crystal, functional, remark, rate per path of the adatom exchange mechanism with a surface-layer atom at 400 °C [s⁻¹]
isolated Nb adatom on Pd(100), transition-state theory on RPBE with PBEsol's prefactor, "the same calculation in r2SCAN+rVV10 missed its lab check on barriers; the adatom is metastable, as it's lower once it enters or rearranges the surface; the program warned about an electronic state; the slab's magnetism may be an artefact; the prefactor is assumed, and may be tenfold off; only a scale, as the barrier is under 3 kT", 2.4e+11